DFT results

- HfGeZrTiO8 in P2: revTPSS (remark: doubtful: it includes the strain energy of another functional's geometry) energy of mixing from Hf2ZrTiO8 and Ge2ZrTiO8 in the P2 structure 8.251 meV/atom